DFT results

formula; symmetry; system; theory; remark; result
the gas-phase dissociative ionization e⁻ + B(PH3) → B + PH3⁺ + 2 e⁻; -; -; r2SCAN-D4//ωB97X-D3(BJ); "not checked against measurements; a ground state's spin is unsure"; 0 K thermochemical threshold energy 10.43 eV
the reaction MoO2F2(g) + 1/4 (CH3)3CNH2(g) → Mo(s) + CO2(g) + 1/4 NH3(g) + 2 HF(g); -; -; RPBE//rev-vdW-DF2; this method missed its lab check, putting depositions too far uphill; "reaction energy (electronic) 1.91 eV; Gibbs reaction energy at 200 °C, all gases at 1 bar each 0.64 eV; Gibbs reaction energy at 300 °C, all gases at 1 bar each 0.39 eV; Gibbs reaction energy at 400 °C, all gases at 1 bar each 0.13 eV"
isolated system of one neutral sodium atom and one neutral tellurium atom; -; lowest electronic state found, interaction energy divided by the bare nuclear Coulomb repulsion; scalar-relativistic r2SCAN; not checked against measurements; "screening function at an interatomic distance of 0.7 Å 0.0337; screening function at an interatomic distance of 0.8 Å 0.0244; screening function at an interatomic distance of 0.9 Å 0.0171; screening function at an interatomic distance of 1 Å 0.0119; screening function at an interatomic distance of 1.1 Å 0.00842; screening function at an interatomic distance of 1.2 Å 0.00604"
otherwise H-terminated Si(110); -; reaction SnH4(g) → SnH3* + H* (dissociative adsorption) at two bonded surface atoms (bare Si and bare Si), surface cell area 1.25 nm²; r2SCAN+rVV10; -; "product-state bond length of the newly formed Sn–Si bond 2.59 Å; product-state bond length of the newly formed H–Si bond 1.50 Å"
wurtzite zinc monoxide; -; substitutional Pd impurity at the Zn site, total spin moment of 3 μB in the +1 charge state and 2 μB in the 0 charge state; DD-r2SCAN; -; "generalized coordinate change ΔQ, charge states +1/0 2.72 amu^½ Å; max. atomic displacement, +1/0 0.21 Å"
V_O defect in amorphous InGaZnO4 generated with a cooling rate of 270 K/ps; -; number of atoms: 168, sample index: 2; r2SCAN + transition-state theory; "a learned potential made the glass; not checked against measurements; corrected for the glass's own relaxation"; "log₁₀ Dq (cm² s⁻¹), q = +2, at 100 °C -18.9; log₁₀ Dq (cm² s⁻¹), q = +2, at 200 °C -15.1; log₁₀ Dq (cm² s⁻¹), q = +2, at 300 °C -12.5; log₁₀ Dq (cm² s⁻¹), q = +2, at 400 °C -10.7"
one N atom replacing one O atom in amorphous In-Zn oxide (In:Zn atomic ratio 1:5); -; on the site of a host O formerly bound to Zn (1.94 Å), Zn (1.96 Å), Zn (1.96 Å) and Zn (2.03 Å); HSE06 (relaxed in HSE06); "a learned potential made the glass; not checked against measurements, and a related check on crystals missed; one site in one model"; "energy of reaction of ½N2 with the oxygen vacancy of charge 0 to give a filled site of charge -1 (Fermi level at the bottom of the conduction band, negative if energetically favourable) 0.52 eV; energy of reaction of ½N2 with the oxygen vacancy of charge +2 to give a filled site of charge -1 (Fermi level at the bottom of the conduction band, negative if energetically favourable) 0.15 eV"
wurtzite GaN with Sc on 16.7% of the cation sites; -; (0001) film at -3% biaxial strain, one quasi-random Ga40Sc8N48 cell, single domain; r2SCAN; not checked against measurements; "elastic constant C11 353 GPa; elastic constant C12 169 GPa; elastic constant C13 125 GPa; elastic constant C33 378 GPa; elastic constant C44 73 GPa"
4H-SiC; P63mc; Pd on Si's site, in its lowest form at each charge; HSE06; not checked against measurements; "lowest of the three principal elastic dipole components, charge +1, Fermi level pinned to the VBM (positive = lattice dilation) 6.2 eV; intermediate principal value of the elastic dipole tensor (positive = expansive) for charge state +1, Fermi level at the VBM 6.2 eV; largest principal value of the elastic dipole tensor in charge state +1 with the Fermi level at the VBM (positive for lattice expansion) 11.1 eV"
R3m InGaZnO4 with Si substituted for 6.25% of the Ga atoms (7.7×10²⁰ cm⁻³); -; Ga/Zn layer-ordered crystal, periodic neutral dopants, pristine r2SCAN cell, no SOC; TASK on r2SCAN geometries; not checked against measurements; "height of the Fermi level above the conduction band bottom for rigid-band doping of the pure crystal to the same free-electron density 0.918 eV; density of states at the Fermi energy for a rigid-band model of the pristine host with equal electron density 1.5e+21 per eV per cm³"
Sn_Te point defect in suspended monolayer 2H-MoTe2; -; -; dielectric-dependent range-separated hybrid r2SCAN; such values missed their lab check; "donor level (+1/0) above Ev 0.29 eV; donor ionization energy (+1/0) 1.61 eV; ε(+1/0) vs. vacuum -5.10 eV; acceptor ionization energy (0/-1) 1.16 eV; acceptor level (0/-1) below Ec 0.75 eV; ε(0/-1) vs. vacuum -4.24 eV"
Pt in place of one Cu atom in the top plane of the Cu(110) surface; -; -; rev-vdW-DF2; this method missed its lab check on pure metals; "formation energy of substitutional Pt on the Cu site (referenced to the elemental solids) -0.19 eV; segregation energy relative to the equivalent site 3.7 Å below the surface (negative if this site is favored) 0.38 eV"